Calculated properties

- Ti3AlCrN5 (Cm): r2SCAN meta-GGA density of states within about 0.4 eV of the Fermi level 0.334 states/eV per atom, spin polarisation near the Fermi level -5.30 %, largest spin moment on one atom 2.062 μB, energy of mixing from Ti3Cr2N5 and Ti3Al2N5 in the C2/m structure 2.339 meV/atom
- WZr3S2Se6 (No. 156): r2SCAN meta-GGA density of states within about 0.4 eV of the Fermi level 0.157 states/eV per atom
- HfNbCN (No. 160), neutral Vac_N, supercell size: 28 atoms: DFT (PBE) density of states within about 0.4 eV of the Fermi level 0.357 states/eV per atom
- CaCuO2 (No. 123), In_Cu, 1 out of 8: DFT (PBEsol) density of states within about 0.4 eV of the Fermi level 0.151 states/eV per atom
- Hf5ZrAl2N2 (No. 8), neutral Vac_Hf (site 2 of 5), supercell size: 30 atoms: DFT (PBE) density of states within about 0.4 eV of the Fermi level 0.520 states/eV per atom
- Sr2RuFeO6 (No. 225), N_O, 16.7% N-doped: revPBE (remark: not the ground state) density of states within about 0.4 eV of the Fermi level 0.453 states/eV per atom, spin polarisation near the Fermi level -14.91 %, net spin moment of the cell 3.815 μB, largest spin moment on one atom 2.818 μB
- HfZr2Ti5N4 (No. 38): r2SCAN meta-GGA density of states within about 0.4 eV of the Fermi level 0.460 states/eV per atom
- MnFe2Co4Ni5 (No. 47), Cu_Co (next to 4 Fe and 8 Ni), 25% Cu-doped: DFT (PBEsol) density of states within about 0.4 eV of the Fermi level 1.011 states/eV per atom, spin polarisation near the Fermi level -20.87 %, net spin moment of the cell 14.92 μB, largest spin moment on one atom 2.726 μB
- NaAlSi (P4/nmm), neutral Na vacancy, 24-atom cell: BLYP density of states within about 0.4 eV of the Fermi level 0.234 states/eV per atom
- W2GeSi3 (Amm2): DFT (PBE) density of states within about 0.4 eV of the Fermi level 0.174 states/eV per atom
- TiCuAl4 (No. 139): DFT (PBEsol) (remark: doubtful) density of states within about 0.4 eV of the Fermi level 0.749 states/eV per atom
- Hf3C2N (No. 139): DFT (PBE) density of states within about 0.4 eV of the Fermi level 0.199 states/eV per atom
- NiB (Cmcm), neutral H interstitial, 24-atom cell: DFT (PBE) density of states within about 0.4 eV of the Fermi level 0.309 states/eV per atom
- Ta2W2GeSi7 (No. 44), neutral Vac_Si (site 4 of 7), supercell size: 24 atoms: TPSS density of states within about 0.4 eV of the Fermi level 0.375 states/eV per atom
- SnPb2Ge3 (No. 119), neutral Vac_Pb, supercell size: 30 atoms: DFT (PBEsol) (remark: doubtful) density of states within about 0.4 eV of the Fermi level 0.340 states/eV per atom
- Ni5Au7AgIn3 (Amm2), Al substituting for In (next to 10 Au and 2 Ni), 1 in 6: r2SCAN meta-GGA density of states within about 0.4 eV of the Fermi level 0.564 states/eV per atom
- Pt3Cd (Pm-3m): DFT (PBEsol) density of states within about 0.4 eV of the Fermi level 0.800 states/eV per atom
- CoCuGe2 (No. 31): DFT (PBE) density of states within about 0.4 eV of the Fermi level 0.435 states/eV per atom
- Pt6SiGe3 (No. 12): DFT (PBE) density of states within about 0.4 eV of the Fermi level 0.371 states/eV per atom, energy of mixing from Pt3Ge2 and Pt3Si2 in the Cmcm structure 9.700 meV/atom
- Co2ZrSi2 (No. 139): DFT (PBEsol) density of states within about 0.4 eV of the Fermi level 0.570 states/eV per atom
- Li3InGa (No. 160): DFT (PBEsol) density of states within about 0.4 eV of the Fermi level 0.193 states/eV per atom
- Ge4Si3C (No. 6): DFT (PBE) density of states within about 0.4 eV of the Fermi level 0.162 states/eV per atom
- ZrTi2C (P63/mmc), P substituting for C, 25% P: PW91 density of states within about 0.4 eV of the Fermi level 0.905 states/eV per atom
- ZrTe2 (No. 164), neutral Vac_Te, supercell size: 27 atoms: DFT-LDA density of states within about 0.4 eV of the Fermi level 0.427 states/eV per atom